DFT results

Within WC, ZrNbN2 (P4/mmm) is found to have a calculated VBM–CBM gap of 0.0 eV.

IrAgCo6 (P-6m2) (1 + 1 superlattice) was studied in GGA-PBEsol (remark: doubtful: it includes the strain energy of another functional's geometry), where its formation energy equals 0.2 eV atom⁻¹.

Within GGA-PBEsol, Hg4TeSSe2 (P3m1) (1 + 1 superlattice) is found to have a B0 of 49 GPa.

InGaSbBi (P3m1) (3 + 3 superlattice) was studied in GGA-PBEsol, where its ρ_calc equals 6.446 g/cc, its mean nearest-neighbour (NN) spacing equals 2.758 angstrom, its cell length a equals 4.544 angstrom, its length of lattice vector c equals 22.27 angstrom, its average bond length from In to its 4 closest atoms equals 2.838 angstrom and its average bond length from Ga to its 4 closest atoms equals 2.734 angstrom.

WCrN2 (P63/mmc) was studied in MACE-MPA-0 (machine-learned potential), where its atomic volume equals 9 A^3/atom.

A sheet of TaSTe was studied in GGA-PBEsol (remark: doubtful), where its E_vac − EF equals 4.2 eV.

A two-dimensional (2D) nanosheet of InTe (two layers, turned 180°, Te over Te) was studied in PBE+D3(BJ), where its ionization potential equals 5.2 eV.

Within GGA-PBE, cubic SnSrO3 (remark: doubtful) is found to have a harmonic average of the effective mass of holes over crystal directions of 1.034 m_e.

Within MACE-MPA-0 (machine-learned potential), Co2CuMgN (P4/mmm) (2 + 2 superlattice) is found to have an atomic volume of 12 A^3/atom.

Within EAM (force field), CoPd2Ni2 (R3m) is found to have an atomic volume of 13 A^3/atom.

GaAl2P3 (P3m1) was studied in GGA-PBEsol, where its atomic volume equals 20 A^3/atom.

GaAlNb4C2 (P-6m2) (1 + 1 superlattice) was studied in PET-OMat-S (machine-learned potential), where its G_VRH equals 97.13 GPa, its Young's modulus (Voigt–Reuss–Hill average) equals 244.0 GPa and its highest Gamma-point phonon wavenumber of the calculated cell equals 629.2 cm^-1.

Within GGA-PBEsol, CrV (P4/mmm) (3 + 3 superlattice) is found to have an atomic volume of 12 A^3/atom.

Ga2Al2P2AsSb (P-4) (2 + 2 superlattice) was studied in PET-OMat-S (machine-learned potential), where its formation energy equals -0.4 eV atom⁻¹.

MoTaSe2S2 (P-6m2) (2 + 2 superlattice) was studied in rev-vdW-DF2, where its ρ_calc equals 6.926 g/cc, its mean nearest-neighbour (NN) spacing equals 2.508 angstrom, its cell length a equals 3.307 angstrom, its length of lattice vector c equals 12.63 angstrom, its average bond length from Se to its 3 closest atoms equals 2.571 angstrom and its average bond length from S to its 3 closest atoms equals 2.445 angstrom.

Within PET-OMat-S (machine-learned potential), PdNi (P-3m1) (4 + 4 superlattice) is found to have a formation energy of 0.1 eV atom⁻¹.

Within r²SCAN, a two-dimensional (2D) nanosheet of Bi2SeTe2 (two layers, turned 180°, Te over Te) is found to have a calculated Eg (direct) of 0.859 eV.

Within PET-OMat-S (machine-learned potential), PtMnSe2 (Pmma) (remark: doubtful: it relaxed to a cell whose proportions differ from the given one's by over 8%) is found to have an atomic volume of 19 A^3/atom.

A sheet of PtSe2 (two layers, parallel, Se over Pt) was studied in DFT-LDA, where its calculated VBM–CBM gap equals 0.6 eV.

GaInScN3 (Imm2) was studied in GGA-PBE, where its atomic volume equals 12 A^3/atom.

Within DFT-LDA, a two-dimensional (2D) nanosheet of GaSe (two layers, turned 180°, Se over Se) is found to have an E_vac − E_CBM of 4.3 eV.

W2ZrHfN4 (P-6m2) (1 + 1 superlattice) was studied in MACE-MPA-0 (machine-learned potential), where its B0 equals 224 GPa.

Al2VTaSc2As2 (Pm) (2 + 2 superlattice) was studied in GGA-PBEsol, where its average bond length from V to its 7 closest atoms equals 2.699 angstrom and its average bond length from Ta to its 7 closest atoms equals 2.759 angstrom.

Within r²SCAN, NiB (Pnma) is found to have a DOS within ~0.4 eV of EF of 0.377 states/eV per atom.

A two-dimensional (2D) nanosheet of FeI2 was studied in HSEsol, where its maximum atom-resolved spin moment equals 3.565 Bohr magnetons.

AlGaSiO (P3m1) was studied in MACE-MPA-0 (machine-learned potential), where its atomic volume equals 19 A^3/atom.

Within MACE-MPA-0 (machine-learned potential), MgCdSi2P4 (I-4) is found to have a G_VRH of 30.83 GPa, a Young's modulus (Voigt–Reuss–Hill average) of 82.07 GPa, a C11 of 125.9 GPa, a C12 of 70.86 GPa, a C13 of 66.74 GPa and a C33 of 86.05 GPa.

TiWCo4Al2 (P4/mmm) (1 + 1 superlattice) was studied in PET-OMat-S (machine-learned potential), where its G_VRH equals 86.39 GPa, its Young's modulus (Voigt–Reuss–Hill average) equals 224.5 GPa, its C11 equals 320.8 GPa, its C12 equals 115.6 GPa, its C13 equals 141.6 GPa and its C33 equals 244.9 GPa.

Within PBE+D3(BJ), a two-dimensional (2D) nanosheet of Cd2AsI is found to have a formation energy of -0.2 eV atom⁻¹.

NbTaNa2O6 (Pmm2) (1 + 1 superlattice) was studied in PW91 (remark: doubtful: it includes the strain energy of another functional's geometry), where its formation energy equals -2.6 eV atom⁻¹.

Within DFT-LDA, a sheet of TaS2 (two layers, turned 180°, S over a hollow) is found to have a DOS within ~0.2 eV of EF of 0.744 states/eV per atom.

Within GGA-PBE, Au4Na2KCs (Pmmm) (2 + 2 superlattice) is found to have a formation energy of -0.2 eV atom⁻¹.